Computed values

compound  case  functional  remark  average initial-state O 1s BE shift vs. the same atoms in the defect-free cell [eV]
amorphous InGaZnO₄ generated with a cooling rate of 3 K/ps  15 O atoms (those within 4 Å of the defect) at an O vacancy holding one H (charge -1; as H on metal; the missing O was bonded to 2 In and 1 Ga; nearest metals Ga at 1.7 Å, In at 1.8 Å, In at 2.2 Å, Ga at 3.3 Å and Zn at 3.5 Å)  r²SCAN  not checked against measurements; a learned potential made the glass; it may ionize in a larger cell; metals trap two of the electrons, and in HSE06 such forms are almost never as stable as charge +1; without the cell's charged background, about 0.2 eV higher per unit of positive charge  -0.16